r2SCAN+rVV10 predicts that C16H18ClNO2 (P21) has a dNN(H–N) of 1.04 angstrom, a dNN(C–H) of 1.08 angstrom, a dNN(C–O) of 1.25 angstrom, a shortest C–C bond length of 1.39 angstrom and a dNN(C–Cl) of 1.74 angstrom.
r2SCAN+rVV10 predicts that Y2ZrS5 (Cmcm) has an atomic volume of 26.8 A^3/atom.
r²SCAN predicts that Ni3Ca2Si2 (C2/m) has a heat of formation of -0.52 eV atom⁻¹.
r²SCAN predicts that In5ZnSr6 (Cmmm) has a K0 of 30 GPa.
r²SCAN predicts that Sn2Ru2CaB (P4/mmm) has an abs. cross section per particle volume (small sphere in water, 400–700 nm) of 13 μm²/μm³ and an abs. cross section per particle volume (small sphere in water, 700–1350 nm) of 6.0 μm²/μm³.
r2SCAN shifted to the HSE06 gap predicts that Nb2CuBa3O9 (C2/m) has a RI (long-wavelength limit) of 2.06, an electronic part of the relative permittivity (εel) of 4.26, a refractive index at 589 nm of 2.11, a long-wavelength birefringence of 0.037, a birefringence at 589 nm of 0.041 and a constringence of 33.
r²SCAN gives In2ZnBa2 (C2/m) a C44 of 19.0 GPa, a C55 of 11.1 GPa, a C66 of 14.3 GPa, a C15 of 0.6 GPa, a C25 of -1.3 GPa and a C35 of 5.6 GPa.
r2SCAN shifted to the HSE06 gap+SOC gives BiLa3O4Br4 (Pmm2) a RI (long-wavelength limit) of 2.16, an electronic part of the relative permittivity (εel) of 4.67, a refractive index at 589 nm of 2.23, a long-wavelength birefringence of 0.082, a birefringence at 589 nm of 0.090 and a constringence of 24.
r2SCAN+rVV10 predicts that AgRbSe3 (C2/c) has an energy above the ground-state hull of 37 meV per atom, a cohesive energy of 2.92 eV atom⁻¹ and a mass density of 4.90 g/cm³.
r2SCAN+rVV10 gives C7H3FIN (P-1) an atomic volume of 14.1 A^3/atom.
r²SCAN gives Ru3Ti2Zr (P4/mmm) a dNN(Ti–Ru) of 2.67 angstrom and a dNN(Zr–Ru) of 2.79 angstrom.
r2SCAN+rVV10 gives La2(C3H2O6)3·6H2O (R32) a K0 of 38 GPa.
r²SCAN predicts that Sr3CaIr8 (R3m) has a Sr 4d contribution to N(EF) in states per eV per Sr atom of 0.089, a Ca 3d contribution to N(EF) in states per eV per Ca atom of 0.079 and an Ir 5d contribution to N(EF) in states per eV per Ir atom of 0.86.
r²SCAN predicts that MnCu2GeS4 (I-42m) has an energy separation to the next valence band of the same spin of 0.01 eV.
r²SCAN gives Ru2NbMg (P4/mmm) a CIE L* of 81, an a* of -2, a CIELAB b* of -3 and a C* value in CIELAB color space of 4.
r²SCAN predicts that Zr2Cu2In (P42/mnm) has an In 5p electron count per atom (filled states) of 2.6 and an indium 5p band centre (filled states only, Fermi level at zero) of -2.68 eV.